Calculated properties

Formula, Symmetry, Method, SOC-corrected r2SCAN band gap [eV], expt.
disodium acetylide, "I41/acd, no. 142", r2SCAN + SOC, 3.70, -
zinc orthogermanate, "R-3, no. 148", r2SCAN + SOC, 2.73, band gap = 4.68 eV
Cs4OBrF, "P21/m, no. 11", r2SCAN + SOC, 2.05, -
Bi3TlO4I2, "Amm2, no. 38", r2SCAN + SOC, 1.49, -